Computed values

| crystal | symmetry | system | theory | remark | result |
|---|---|---|---|---|---|
| RbAg2CuS2 | #139 | - | HSE06 | - | calculated energy gap 1.3 eV |
| ordered Sn0.5Si0.125Ge0.375 | #160 | - | r2SCAN | - | electronic density of states near the Fermi level (within about 0.2 eV) 0.095 states/eV per atom |
| ordered Ga0.5Al0.5BSb2 | #38 | - | r2SCAN | doubtful: the gap is so narrow that the bands may be crossed or inverted | calculated E_g^dir 0.113 eV |
| Sr2PbO4-type Cd2SnO4 | - | - | HISS | - | calculated energy gap 3.0 eV |
| B20 PdAl | - | - | LDA | - | volume 14 Å3/atom |
| ordered Cd0.6Zn0.4S0.2Te0.8 | #8 | under biaxial strain of -3.6% in the (010) plane, other dimensions fixed | HSE06 | - | calculated energy gap 1.9 eV |
| ordered AlP0.25Sb0.75 | #160 | - | PBEsol | - | volume 27 Å3/atom |
| InCu | #51 | - | AM05 | - | calculated energy gap 0.0 eV |
| Ti2RhPtGa2 | P-6m2 | - | r2SCAN | - | volume 15 Å3/atom |
| Rh5Mg | #65 | - | PBEsol | - | calculated energy gap 0.0 eV |
| CaLaPd2As2 | P-3m1 | - | r2SCAN | - | cell length a 4.313 Å; lattice parameter c 8.151 Å; ρ_calc 6.851 g/cm^3; mean NN distance 2.724 Å; distance from arsenic to the closest atom in its first coordination shell 2.492 Å; maximum distance from As to its first-shell neighbors 2.492 Å |
| AuCuGa2Te2Se2 | #5 | - | LDA | - | ΔH_f -0.2 eV per atom |
| CaGa2SiP3N | #8 | - | r2SCAN | - | ω_max(Γ) of the simulation cell 804.7 cm-1 |
| Ti3ZnAl3Si2 | #189 | - | PET-OMat-S (machine-learned potential) | - | VRH shear modulus G 50.78 GPa; Young's modulus (Voigt–Reuss–Hill average) 133.3 GPa; elastic stiffness coefficient c11 188.8 GPa; elastic stiffness coefficient c12 94.95 GPa; elastic stiffness coefficient c13 90.68 GPa; elastic stiffness coefficient c33 148.7 GPa |
| CsCl-type TiCo | - | +3% (110) biaxial strain | MEAM (force field) | without LO-TO splitting | maximum zone-center phonon frequency (no LO-TO splitting) 315 cm-1 |
| MgHg2S3 | #9 | - | PET-OMat-S (machine-learned potential) | without LO-TO splitting | maximum zone-center phonon frequency (no LO-TO splitting) 331 cm-1 |
| ordered Ba0.5Sr0.5AgSb | #164 | - | PBEsol | - | volume 29 Å3/atom |
| InFeB2O6 | #148 | +2% axial strain in the [11-20] direction | PBEsol+U | not the ground state | total magnetic moment per atom 0.5 μB per atom |
| Ba2ScAgO4 | P4/mmm | - | LDA | - | static k value 19 |
| Ga6AsP3Sb2 | #1 | - | PBEsol+D3 | - | calculated E_g^dir 0.504 eV |
| Sb5AlN3P3 | P3m1 | - | HSE06 | - | calculated energy gap 0.5 eV |
| MgGe2I6 | #12 | - | vdW-DF-C09 | - | ΔH_f -1.2 eV per atom |
| YWN3 | #26 | - | HSE06 | - | calculated energy gap 2.5 eV |
| TiTaWPt | #216 | - | HSE06 | - | bulk modulus B 240 GPa |
| RaSnF6 | #148 | - | r²SCAN+D3(BJ) | - | ΔH_f -3.4 eV per atom |
| InGa3N3As | #8 | - | PBEsol | - | speed of sound (shear waves, polycrystal) 2.884 km/s; θ_D^el 390.4 K |
| BaZnTe2O7 | #40 | -3% (001) biaxial strain | PBEsol | - | softest optical mode frequency at q = 0 (negative if unstable) 30.65 cm-1 |
| AuAg2Sn | #123 | - | PBEsol | - | orientationally averaged ρλ figure of merit 9.526 10⁻¹⁶ Ω m²; in-plane ρλ product 9.378 10⁻¹⁶ Ω m²; product of resistivity and electron mean free path along the c direction 9.836 10⁻¹⁶ Ω m²; Poisson's ratio (Voigt–Reuss–Hill average) 0.402; longitudinal sound velocity v_l (polycrystalline) 3.424 km/s; speed of sound (shear waves, polycrystal) 1.385 km/s |
| Ga3NAs2 | P3m1 | +1.2% biaxial strain in the (10-10) plane | PBEsol | - | volume 19 Å3/atom |
| Nb4W3Al | Pmmm | - | r2SCAN | - | volume 17 Å3/atom |
| CrB4 | #71 | +1.6% axial strain in the [100] direction | MACE-MPA-0 (machine-learned potential) | - | softest optical mode frequency at q = 0 (negative if unstable) 364.2 cm-1 |
| V5RuGa2 | #115 | - | PBEsol | - | ΔH_f -0.3 eV per atom |